{"compound": "gas-phase dissociative ionization e⁻ + LaEtCl2 → LaCl2⁺ + C2H5 + 2 e⁻", "method": "r2SCAN-D4//ωB97X-D3(BJ)", "remark": "not checked against measurements", "reaction threshold energy from thermochemistry at 0 K [eV]": 8.43}
{"compound": "gas-phase dissociative electron attachment e⁻ + HNEtMe → CH3NHCHCH3 + H⁻", "system": "parent molecule: ethylmethylamine", "method": "r2SCAN-D4//ωB97X-D3(BJ)", "remark": "not checked against measurements", "reaction threshold energy from thermochemistry at 0 K [eV]": 2.93}
{"compound": "gas-phase ion-pair formation e⁻ + GeCl2(NHMe2) → GeCl2⁻ + HNMe2⁺ + e⁻", "method": "ωB97M-V//ωB97X-D3(BJ)", "remark": "not checked against measurements", "reaction threshold energy from thermochemistry at 0 K [eV]": 7.91}
{"compound": "gas-phase dissociative ionization e⁻ + Ir(MeCp)(cod) → Ir(cod) + MeCp⁺ + 2 e⁻", "system": "cod: 1,5-cyclooctadiene", "method": "PBE0-D3(BJ)//ωB97X-D3(BJ)", "remark": "not checked against measurements; a ground state's spin is unsure", "reaction threshold energy from thermochemistry at 0 K [eV]": 12.81}
{"compound": "the gas-phase dissociative electron attachment e⁻ + XeF3 → XeF2⁻ + F", "method": "CCSD(T)//ωB97X-D3(BJ)", "remark": "not checked against measurements", "reaction threshold energy from thermochemistry at 0 K [eV]": -2.27}
{"compound": "the gas-phase dissociative electron attachment e⁻ + CF3C≡CF → C3F3 + F⁻", "system": "parent molecule: tetrafluoropropyne", "method": "PBE0-D3(BJ)//ωB97X-D3(BJ)", "remark": "not checked against measurements", "reaction threshold energy from thermochemistry at 0 K [eV]": 1.47}
{"compound": "gas-phase dissociative ionization e⁻ + NiMe2 → NiMe⁺ + CH3 + 2 e⁻", "method": "PBE0-D3(BJ)//ωB97X-D3(BJ)", "remark": "not checked against measurements; a ground state's spin is unsure", "reaction threshold energy from thermochemistry at 0 K [eV]": 9.79}
{"compound": "the gas-phase dissociative electron attachment e⁻ + acnac → CH3NCCHC(O)CH3 + CH3⁻", "system": "parent molecule: the neutral radical of the 4-methylamino-3-penten-2-onato ligand", "method": "r2SCAN-D4//ωB97X-D3(BJ)", "remark": "not checked against measurements", "reaction threshold energy from thermochemistry at 0 K [eV]": 1.65}
{"compound": "dissociative electron attachment to gas-phase H2SO4 yielding HOSO3⁻ + H", "system": "parent molecule: sulfuric acid", "method": "CCSD(T)//ωB97X-D3(BJ)", "remark": "not checked against measurements", "reaction threshold energy from thermochemistry at 0 K [eV]": -0.12}
{"compound": "dissociative electron capture by gaseous CF3O to give CF3 + O⁻", "system": "parent molecule: trifluoromethoxy radical", "method": "ωB97M-V//ωB97X-D3(BJ)", "remark": "not checked against measurements", "reaction threshold energy from thermochemistry at 0 K [eV]": 2.82}
{"compound": "gas-phase ion-pair formation e⁻ + Si(NMe2)(OMe) → Si(NMe2)⁺ + OCH3⁻ + e⁻", "method": "CCSD(T)//ωB97X-D3(BJ)", "remark": "not checked against measurements", "reaction threshold energy from thermochemistry at 0 K [eV]": 9.47}
{"compound": "dissociative ionization of gaseous MoFCl3 into MoFCl2 + Cl⁺ + 2 e⁻ by electron impact", "method": "PBE0-D3(BJ)//ωB97X-D3(BJ)", "remark": "not checked against measurements", "reaction threshold energy from thermochemistry at 0 K [eV]": 16.37}